Within r²SCAN, Ti3Rh6Fe2Co (C2/m) is found to have a net magnetic moment of 0.8 μB per atom.

Within GAM, GeC (R3m) is found to have a volume of 12 Å³ per atom.

AgDyLa2 (I4/mmm, #139) was studied in PBEsol, where its net magnetic moment equals 1.2 μB per atom.

Within r²SCAN+rVV10, GaAgAu4 (Cmmm, #65) is found to have a formation energy of -0.1 eV per atom.

Cu3Cr (I4/mmm, #139) was studied in HSE06, where its density of states within about 0.4 eV of the Fermi level equals 0.219 states/eV per atom, its highest zone-centre vibration of the computed cell equals 246.5 cm⁻¹ and its largest spin moment on one atom equals 3.867 μB.

Within PBEsol+DMFT, InTiSc2 (P4/mmm, #123) is found to have a largest lasting moment of a d shell in the paramagnet of 0.372 μB, a largest instantaneous moment of a d shell of 1.727 μB and a mass enhancement of the quasiparticles of 1.155.

Within SevenNet-l3i5 (machine-learned potential), Cu7Co (P-6m2, #187) is found to have an elastic constant C44 of 47.90 GPa, a Poisson's ratio (Hill average) of 0.371, a longitudinal speed of sound in a polycrystal of 5.349 km/s, a transverse speed of sound in a polycrystal of 2.418 km/s and an elastic Debye temperature of 357.0 K.

Cs2H2Te (C2/c, #15) ((010) in-plane biaxial strain of -1%) was studied in DD-r²SCANH, where its calculated smallest direct gap equals 4.818 eV.